Fe2NiPd [Cmmm], constrained to the Fe2PtPd lattice
functional: PBEsol+SOC
density of states within about 0.2 eV of the Fermi energy: 0.766 states/eV per atom
maximum atom-resolved spin moment: 2.873 μ_B
highest atom-resolved orbital moment mL in absolute value: 0.070 μ_B

BaPtGa3 [I4mm]
functional: r2SCAN+D3(BJ)
density of states within about 0.2 eV of the Fermi energy: 0.441 states/eV per atom

RhSi [P21/c]
functional: HSE06
density of states within about 0.2 eV of the Fermi energy: 0.040 states/eV per atom

CoNi5 [P-6m2]
functional: PBEsol
density of states within about 0.2 eV of the Fermi energy: 1.555 states/eV per atom
spin polarization around the Fermi energy: -79.02 %
Voigt–Reuss–Hill shear modulus: 96.51 GPa
polycrystalline Young's modulus (Hill): 254.1 GPa
c11: 380.7 GPa
c12: 170.3 GPa

Ti3AuRh2 [P4/mmm]
functional: HISS
density of states within about 0.2 eV of the Fermi energy: 0.324 states/eV per atom
spin polarization around the Fermi energy: 17.78 %
maximum atom-resolved spin moment: 1.140 μ_B

ZnSnAs2 [R3m]
functional: LDA
density of states within about 0.2 eV of the Fermi energy: 0.085 states/eV per atom

Ti2Te [P6_3/mmc]
functional: AM05
density of states within about 0.2 eV of the Fermi energy: 0.721 states/eV per atom

LaIrSiC [P4/nmm]
functional: r2SCAN
density of states within about 0.2 eV of the Fermi energy: 0.150 states/eV per atom